DFT results

hexagonal GaN, arsenic replacing nitrogen paired with zinc replacing gallium (AsN–ZnGa), charge 0, spin 1/2, about Cs symmetry, nucleus: Ga with 4 N at 1.93 to 1.95 Å, 5.0 Å from the atom with the most spin, mean of 2 alike; HSE06 (remark: the isotropic part lacks core polarization); principal ⁶⁹Ga hyperfine value (smallest in size): 7.99 MHz; principal ⁶⁹Ga hyperfine value (middle in size): 8.20 MHz; principal ⁶⁹Ga hyperfine value (largest in size): 14.2 MHz